DFT results

Substitutional Re on the Ga site in hexagonal YGaO3 [P63cm] (substitution level 1/6) was studied in DFT-LDA (remark: doubtful: it includes the strain energy of another functional's geometry), where its energy of substitution equals 4.73 eV.
Within GGA-PBEsol, substitutional Cs on the Ba site in cubic perovskite BaMoO3 (substitution level 1/8) (remark: doubtful) is found to have an energy of substitution of 2.68 eV.
Within GGA-PBEsol, substitutional W on the Si site in zircon-type ZrSiO4 (substitution level 1/6) (remark: doubtful: two programs disagree under PBEsol) is found to have an energy of substitution of 6.37 eV.
Substitutional Si on the As site in SrPd2SnAs (strontium palladium tin arsenide) [Cmme] (substitution level 1/6) was studied in AM05 (remark: doubtful: it includes the strain energy of another functional's geometry), where its energy of substitution equals 0.15 eV.
Within GGA-PBEsol, Au substituting for In in rock-salt InP [Fm-3m] (1 in 27) is found to have an energy of substitution of 0.52 eV.
Substitutional Sb on the Sn site (site 2 of 2) in Sn2BiTaO6 (tin bismuth tantalum oxide) [R3] (substitution level 1/8) was studied in r2SCAN meta-GGA (remark: doubtful: it includes the strain energy of another functional's geometry), where its energy of substitution equals 1.99 eV.
Substitutional Ti on the Ta site in Ta2Co intermetallic [I4/mcm] (substitution level 1/16) was studied in HSE06 hybrid DFT, where its energy of substitution equals 0.11 eV.
Substitutional Br on the I site in a sheet of ZrS2I2 (substitution level 1/12) was studied in r2SCAN meta-GGA, where its energy of substitution equals -0.57 eV.
Substitutional Fe on the Ru site (next to 6 Sc and 2 Sn) in Sc2Ru3Sn intermetallic [P-3m1] (substitution level 1/18) was studied in r2SCAN meta-GGA, where its energy of substitution equals 0.86 eV.
Within HSE06 hybrid DFT, Ge substituting for Sb (site 1 of 3) in BiSb3S6 [P21/m] (1 in 12) (remark: doubtful: it includes the strain energy of another functional's geometry) is found to have an energy of substitution of 0.89 eV.
I substituting for Te (next to 4 Hg) in Hg3ZnSe2Te2 [Pm] (1 in 8) was studied in vdW-DF2 (remark: doubtful: it includes the strain energy of another functional's geometry), where its energy of substitution equals -0.74 eV.
Within GGA-PBEsol, substitutional Pb on the Sn site in stannite Cu2HgSnTe4 (substitution level 1/4) is found to have an energy of substitution of 0.41 eV.
Within GGA-PBEsol, substitutional Mo on the Si site (12-fold site) in TiSi2 (titanium silicide) [C2/c] (substitution level 1/20) is found to have an energy of substitution of 1.46 eV.
Te substituting for Se (next to 4 Zn) in CdZn7S6Se2 [P1] (1 in 4) was studied in DFT-LDA (remark: doubtful: it includes the strain energy of another functional's geometry), where its energy of substitution equals 0.89 eV.
Substitutional Sb on the Pb site (site 5 of 5) in Pb5Sn2Se2Te5 [Cm] (substitution level 1/15) was studied in DFT-LDA (remark: doubtful: it includes the strain energy of another functional's geometry), where its energy of substitution equals 1.10 eV.
Substitutional Pb on the Sb site (next to 4 Se and 2 Te) in Bi4Sb2Se4Te5 [P1] (substitution level 1/4) was studied in rVV10, where its energy of substitution equals -0.30 eV.